DFT results

Within HSE06 + spin-orbit coupling, electron carriers in CsNbN₂ in Fd3̄m, no. 227 is found to have a S (300 K, doping 1e+18 cm⁻³) of -443 μV/K, a S (300 K, doping 1e+19 cm⁻³) of -249 μV/K, a S (300 K, doping 1e+20 cm⁻³) of -92 μV/K and a S (300 K, doping 1e+21 cm⁻³) of -34 μV/K.
orthorhombic BiTaO₄ was studied in r2SCAN, where its vibrational Helmholtz free energy at 50 K equals 61 meV atom⁻¹, its vibrational Helmholtz free energy at 100 K equals 58 meV atom⁻¹, its vibrational Helmholtz free energy at 200 K equals 46 meV atom⁻¹, its vibrational Helmholtz free energy at 298 K equals 26 meV atom⁻¹, its vibrational Helmholtz free energy at 600 K equals -72 meV atom⁻¹ and its vibrational Helmholtz free energy at 1000 K equals -259 meV atom⁻¹.
Within r2SCAN, Cu₂InBS₄ in I4̄, no. 82 is found to have a highest longitudinal piezoelectric constant e of 0.28 C m⁻², a largest longitudinal piezoelectric charge coefficient of 3.0 pC/N, a largest shear component of the piezoelectric strain tensor of 5.6 pC/N, an absolute value of the hydrostatic piezoelectric charge coefficient of 0.0 pC/N, a maximum longitudinal piezoelectric voltage coefficient of 32.0 mV m/N and a square of the maximum thickness-mode electromechanical coupling factor of 0.6 %.
Holes in AgCuHgGeSe4 in I-4 was studied in r2SCAN + spin-orbit coupling (remark: The undoped crystal's own electrons and holes change the coefficient by 10 μV/K or more up to 10¹⁹ per cm³ at 300 K, up to 10²⁰ at 600 K and up to 10²⁰ at 900 K, and the second set's often at heavier doping and lower temperature too. Those values, of which some even have their sign reversed, hang on the gap, and on giving electrons and holes the same relaxation time. r2SCAN can close a real gap), where its maximum power factor divided by relaxation time at 300 K equals 13 ×10¹⁰ W/(m K² s), its maximum power factor divided by relaxation time at 600 K equals 39 ×10¹⁰ W/(m K² s) and its maximum power factor divided by relaxation time at 900 K equals 63 ×10¹⁰ W/(m K² s).